First-principles data

1. PdAg2Au2 in Pmmn, 2 + 2 superlattice: r2SCAN (remark: doubtful) density of states within about 0.4 eV of the Fermi level 0.277 states/eV per atom
2. MnCoFe2Al8 in P4/mmm, no. 123, 1/1 SL: BEEF-vdW density of states within about 0.4 eV of the Fermi level 0.419 states/eV per atom, spin polarisation near the Fermi level -37.33 %, largest spin moment on one atom 0.971 μB
3. OsRuAl4 in P21/c, 2 + 2 superlattice: PBEsol (remark: doubtful: differences from other cells or methods may come from unequal k-meshes, smearings or other settings) density of states within about 0.4 eV of the Fermi level 0.384 states/eV per atom
4. FeIr4ZnGa2 in P4/mmm: vdW-DF2 density of states within about 0.4 eV of the Fermi level 0.497 states/eV per atom, spin polarisation near the Fermi level -35.12 %, largest spin moment on one atom 3.013 μB
5. HfTiGe in P4/nbm, no. 125, 2/2 SL: r2SCAN-L (remark: doubtful: the average over energy may be far from the value at the Fermi level itself, and can even change the other way) density of states within about 0.4 eV of the Fermi level 0.528 states/eV per atom
6. SrPtSi2Ge in I4mm, no. 107: LDA density of states within about 0.4 eV of the Fermi level 0.299 states/eV per atom
7. Pt2TeSeS2 in P3m1, 1 + 1 superlattice: rev-vdW-DF2 density of states within about 0.4 eV of the Fermi level 0.293 states/eV per atom
8. ordered ZrMo0.5W0.5Se4 in Pm, no. 6, 1/1 SL: LDA density of states within about 0.4 eV of the Fermi level 0.586 states/eV per atom
9. LaYScGaC in Pmm2, no. 25, 2/2 SL: r2SCAN density of states within about 0.4 eV of the Fermi level 0.418 states/eV per atom
10. CsKAgF5 in Pmmm, 1 + 1 superlattice: r2SCAN density of states within about 0.4 eV of the Fermi level 0.429 states/eV per atom
11. Zr6CN in P312: MS-B86bl density of states within about 0.4 eV of the Fermi level 0.817 states/eV per atom
12. NbRu3 in P63/mmc, no. 194: HSE06 density of states within about 0.4 eV of the Fermi level 0.892 states/eV per atom
13. Cu3AsSe2S2 in Cmm2, no. 35, 1/1 SL: HSE06 density of states within about 0.4 eV of the Fermi level 0.195 states/eV per atom
14. Pt4CoNi in P4/nmm, no. 129: HSE06 density of states within about 0.4 eV of the Fermi level 0.369 states/eV per atom, spin polarisation near the Fermi level -17.44 %, largest spin moment on one atom 2.364 μB
15. Zr2TaBi in P4/mmm, no. 123: PBEsol density of states within about 0.4 eV of the Fermi level 0.707 states/eV per atom
16. Nb5RuGe2 in P-4m2, no. 115: vdW-DF-cx density of states within about 0.4 eV of the Fermi level 0.547 states/eV per atom
17. ordered TaVGe0.5Si0.5 in P4mm, no. 99: LAK density of states within about 0.4 eV of the Fermi level 0.504 states/eV per atom
18. Ta5Nb5Mn2 in Pmma, 2 + 2 superlattice: r2SCAN density of states within about 0.4 eV of the Fermi level 0.954 states/eV per atom
19. FeNiZn4CdAg in Pmmm, no. 47, 1/1 SL: r2SCAN density of states within about 0.4 eV of the Fermi level 0.409 states/eV per atom, spin polarisation near the Fermi level -24.99 %, largest spin moment on one atom 2.718 μB
20. TaNb2In in P2/c, no. 13, 2/2 SL: PBEsol density of states within about 0.4 eV of the Fermi level 0.764 states/eV per atom
21. Ni3Sb in Pm-3m, no. 221: MS2 density of states within about 0.4 eV of the Fermi level 0.809 states/eV per atom
22. ordered Sr0.5Ca0.5Ir in Pmc21, no. 26: mBEEF density of states within about 0.4 eV of the Fermi level 0.548 states/eV per atom
23. Hf4RuRh3 in Amm2, no. 38: r2SCAN density of states within about 0.4 eV of the Fermi level 0.406 states/eV per atom
24. ordered Cd0.5Hg0.5SnSe in Pccm, no. 49, 1/1 SL: PBEsol+D3(BJ) (remark: doubtful) density of states within about 0.4 eV of the Fermi level 0.193 states/eV per atom